ordered Pt3Si0.75Ge0.25 (Cm) by MS-PBEl (remark: doubtful: it includes the strain energy of another functional's geometry) -> E_f -0.46 eV atom⁻¹
Ga3Y5Ge (Cm) by hybrid DFT (HSE06) -> E_f -0.75 eV atom⁻¹
ordered MoSe0.5Te1.5 (C2/m), two-dimensional structure, 1-layer by PET-OMat-S (machine-learned potential) (remark: doubtful: it includes the strain energy of another functional's geometry) -> E_f -0.37 eV atom⁻¹
PtIrGe2 (P2_1/m) by r²SCAN+SOC (remark: doubtful: it includes the strain energy of another functional's geometry) -> E_f -0.42 eV atom⁻¹
LaFe2C2 (Fddd) by optB88-vdW (remark: doubtful: it includes the strain energy of another functional's geometry) -> E_f -0.31 eV atom⁻¹
IrCaO4 (C2/c) by DFT (r2SCAN) -> E_f -1.56 eV atom⁻¹
VTi7Si8 (Pmmm) by r²SCAN-L (remark: doubtful: it includes the strain energy of another functional's geometry) -> E_f -0.41 eV atom⁻¹
Si2GeSn (P2/m) by DFT (LDA) (remark: doubtful: it includes the strain energy of another functional's geometry) -> E_f 0.13 eV atom⁻¹
Ag8Si3GeS12 (P1) by DFT-PBEsol -> E_f -0.34 eV atom⁻¹
Y2SiSe (R-3m) by r²SCAN+rVV10 -> E_f -1.55 eV atom⁻¹
Al3InP3Sb (Pm) by DFT (r2SCAN) -> E_f -0.47 eV atom⁻¹
Mo4CrTaC4 (P2/m) by hybrid DFT (HSE06) (remark: doubtful) -> E_f -0.11 eV atom⁻¹
CuNiTa (P-6m2) by hybrid DFT (HSE06) (remark: doubtful: it includes the strain energy of another functional's geometry) -> E_f -0.02 eV atom⁻¹
chalcopyrite AlAgS2 by PBEsol+D3 -> E_f -0.86 eV atom⁻¹
Pt2SnBi (P-6m2) by optB86b-vdW (remark: doubtful: it includes the strain energy of another functional's geometry) -> E_f -0.39 eV atom⁻¹
Al2Ni5CoNb4 (Amm2) by DFT (r2SCAN) -> E_f -0.33 eV atom⁻¹
AlPd2Ti2Sb (I-42d) by DFT-PBEsol -> E_f -0.62 eV atom⁻¹
AuTlThSe3 (Cmcm) by PET-OMat-S (machine-learned potential) -> E_f -1.04 eV atom⁻¹
Pb4Sn4Pd7 (Pm) by DFT-PBEsol -> E_f -0.36 eV atom⁻¹
ZnPt6La2 (P-3m1) by vdW-DF-cx (remark: doubtful: it includes the strain energy of another functional's geometry) -> E_f -0.86 eV atom⁻¹
PbCs2Ge2Te4 (C2/m) by DFT (r2SCAN) -> E_f -0.60 eV atom⁻¹
CsScHgF6 (P312) by hybrid DFT (HSE06) -> E_f -3.02 eV atom⁻¹
InZnMg (P-6m2) by DFT (LDA) (remark: doubtful: it includes the strain energy of another functional's geometry) -> E_f 0.00 eV atom⁻¹
Ga2Zn4CaSr5 (P3m1) by DFT-PBEsol -> E_f -0.23 eV atom⁻¹
CdCs2SbH (P2_1/m) by AM05 -> E_f -0.42 eV atom⁻¹
UCsO3Br (P2_1/m) by MACE-MPA-0 (machine-learned potential) -> E_f -2.82 eV atom⁻¹
ZnCuPtTa (F-43m) by DFT-PBEsol -> E_f -0.31 eV atom⁻¹
Y2SrS3 (P-3m1) by MS-B86bl (remark: doubtful: it includes the strain energy of another functional's geometry) -> E_f -2.04 eV atom⁻¹
Al2Si2TeSe (P2/m) by DFT (LDA) (remark: doubtful: it includes the strain energy of another functional's geometry) -> E_f -0.34 eV atom⁻¹
Gd2Ge2O7 (C2/m) by DFT (r2SCAN) (remark: doubtful: it includes the strain energy of another functional's geometry) -> E_f -2.80 eV atom⁻¹
La2Rh2Pd (Immm) by r²SCAN+SOC (remark: doubtful: it includes the strain energy of another functional's geometry) -> E_f -0.77 eV atom⁻¹
Sc5YS6 (C2/m) by PET-MAD-S 1.6 (machine-learned potential) -> E_f -2.16 eV atom⁻¹